Computed values

With r²SCAN+rVV10, we obtain for a full inhibitor layer of iodoethane (bound by EtI → C2H5* + I*) on a-HfO$_2$ slab with 6.7 surface OH per nm² (supercell area 1.19 nm², surface density 1.7 molecules per nm²) (remark: this method missed its lab check on layers' densities and losses; one patch of a glass that a learned potential made) a mean reaction energy per molecule of -1.33 eV and a reaction energy of putting back the most weakly held molecule of -1.31 eV. Calculations on a full inhibitor layer of aniline (bound by aniline + OH* → C6H6N* + H2O) on amorphous TiO2 with 4.1 OH per nm² (1.46 nm² cell, 2.7 molecules per nm²) with r²SCAN+rVV10 (remark: this method missed its lab check on layers' densities and losses; one patch of a glass that a learned potential made; the full layer is unfavourable at 200 °C and 100 Pa) yield a mean reaction energy per molecule of 0.32 eV and a reaction energy of putting back the most weakly held molecule of 0.28 eV. With HSE06-D3(BJ)//r²SCAN+rVV10, we obtain for a full inhibitor layer of iodoethane (bound by EtI + H* → C2H5* + HI) on a-Si$_3$N$_4$ with 4.3 NH$_2$/nm² and 4.3 NH/nm² (supercell area 1.16 nm², surface density 5.2 molecules per nm²) (remark: r2SCAN+rVV10 missed its lab check on layers' densities and losses; one patch of a glass that a learned potential made; the full layer is unfavourable at 200 °C and 100 Pa; the slab has a lower form; this layer may not form) a mean reaction energy per molecule of 0.19 eV and a reaction energy of putting back the most weakly held molecule of 0.43 eV. Calculations on a full inhibitor layer of diethyl sulfide (bound by Et2S → C4H9S* + ½ H2) on bare (111) face of copper (supercell area 1.48 nm², surface density 2.7 molecules per nm²) with rev-vdW-DF2//r²SCAN+rVV10 (remark: r2SCAN+rVV10 missed its lab check on layers' densities and losses; the full layer is unfavourable at 200 °C and 100 Pa) yield a mean reaction energy per molecule of -0.01 eV and a reaction energy of putting back the most weakly held molecule of 0.07 eV.